Computed values

We ran RPBE on the Fe8Ni(110) surface [I4/mmm] and found that its hydrogen adsorption energy calculated with the RPBE functional is -0.57 eV, its DFT-RPBE OH adsorption energy is -0.64 eV and its RPBE adsorption energy of H relative to that of OH is 0.07 eV.

We ran r2SCAN on the O interstitial in ordered Ge0.25Si0.75 [P-4m2] and found that its excess volume of the cell with one added O atom over the pristine cell is 12.8 Å3 and its net spin moment change of the simulation cell after inserting one oxygen atom is 0.00 μ_B.